DFT results

[RPBE-D3//r²SCAN+rVV10] Si0.5Ge0.5(100)-(2×1) with Cl-capped dimers (one Cl per dimer atom) and adsorbed N2H4, coverage 0.82 per nm², intact (remark: not checked against measurements; one random arrangement of the alloy): adsorption energy (negative if bound) = -0.47 eV
[ωB97M-V//r²SCAN+rVV10] RuCp2 adsorbed on amorphous InGaZnO4 with 6.9 OH per nm², coverage 0.86 per nm², intact (remark: not checked against measurements; one small patch, and a learned potential made the glass; the surface is metastable, as it has a lower form): adsorption energy (negative if bound) = -1.01 eV
[vdW-DF2] HfCl4 on Ru(0001) with one hcp-hollow O per four surface Ru atoms in a (2×2) arrangement, coverage 0.99 per nm², intact (remark: not checked against measurements): adsorption energy (negative if bound) = -1.65 eV
[r²SCAN+rVV10] AsH3 adsorbed on α-cristobalite SiO2(101) with 2.4 –OSi(CH3)3 and 2.4 –OH per nm², coverage 0.61 per nm², intact (remark: not checked against measurements; one of several forms of this termination): adsorption energy (negative if bound) = -0.33 eV
[r²SCAN+rVV10] Al(NMe2)3 adsorbed on bare Rh(111), coverage 1.01 per nm², intact (remark: this method missed its lab check; counts from the monomer, though the vapour can be largely dimers): adsorption energy (negative if bound) = -3.85 eV
[HSE06-D3//r²SCAN+rVV10] TiBr4 adsorbed on hydroxylated anatase TiO2(001), with 4.7 terminal OH per nm², coverage 0.78 per nm², intact (remark: not checked against measurements; the real surface's reconstruction is left out): adsorption energy (negative if bound) = -1.26 eV
[RPA@PBEsol//r²SCAN+rVV10] AlMe2Cl adsorbed on hydroxylated wurtzite ZnO(0001), with 5.6 bridging OH per nm², coverage 0.92 per nm², intact (remark: not checked against measurements; the slab has an unscreened polarization field; counts from the monomer, though the vapour can be largely dimers; at best metastable, as a reacted form is lower in r2SCAN+rVV10; a bond of the surface opens): adsorption energy (negative if bound) = -2.86 eV
[rev-vdW-DF2//r²SCAN+rVV10] Si2Cl6/h-BN (freestanding monolayer), coverage 0.74 per nm², intact (remark: not checked against measurements): adsorption energy (negative if bound) = -0.44 eV
[RPBE//rev-vdW-DF2] SiBr4 adsorbed on Si-terminated ZrSi2(021) (axes c < a < b) (remark: the same calculation in rev-vdW-DF2 missed its lab check): adsorption energy (negative if bound) = 0.37 eV, formation energy (against HBr(g), SiH4(g) and H2(g)) = -2.27 eV
[ωB97M-V//r²SCAN+rVV10] ZrCp2Me2 adsorbed on hydroxylated α-Al2O3(0001), with 15.3 bridging OH per nm², coverage 0.73 per nm², intact (remark: not checked against measurements): adsorption energy (negative if bound) = -0.93 eV
[rev-vdW-DF2] MoO2I2 adsorbed on Mo(110) already carrying 10.7 H adatoms per square nanometre, 1.12 nm² cell (remark: this method missed its lab check on clean surfaces; it may split as it lands): adsorption energy (negative if bound) = -4.54 eV, change in adsorption energy from the clean surface (positive if weaker) = 1.74 eV
[rev-vdW-DF2//r²SCAN+rVV10] InCp adsorbed on bare β-Ga2O3(010), coverage 0.73 per nm², intact (remark: not checked against measurements; partly dissociated, with a bond stretched by over 18%; the surface is metastable, as it has a lower form): adsorption energy (negative if bound) = -2.14 eV
[rev-vdW-DF2] Al(CH3CH(CH2)CH3)3 adsorbed on Al-terminated θ-CuAl2(001) precovered with 1.6 dmap per nm², 1.83 nm² cell, dmap: 1-dimethylamino-2-propoxide (remark: this method missed its lab check on clean surfaces; an adsorbed state may be short-lived; only a state on top of the layer, and a chemisorbed one may have been missed; it may split as it lands): adsorption energy (negative if bound) = -0.75 eV
[rev-vdW-DF2//r²SCAN+rVV10] GaMe3 adsorbed on GaN(0001), with NH2 on three in four of the top Ga atoms and NH3 on the rest, coverage 0.95 per nm², intact (remark: not checked against measurements; the slab has an unscreened polarization field): adsorption energy (negative if bound) = -0.60 eV
[RPBE//rev-vdW-DF2] O2 on the (0001) surface of cobalt (remark: the same calculation in rev-vdW-DF2 missed its lab check; some starts fell apart, so it may be short-lived): adsorption energy (negative if bound) = -0.15 eV, formation energy (against H2O(g) and H2(g)) = 4.57 eV
[RPBE//rev-vdW-DF2] SiCl3N(CH3)2/δ-Ni2Si(100) (Ni-terminated, axes b < a < c) (remark: the same calculation in rev-vdW-DF2 missed its lab check): adsorption energy (negative if bound) = 0.04 eV, formation energy (against CH4(g), NH3(g), SiH4(g), HCl(g) and H2(g)) = -0.15 eV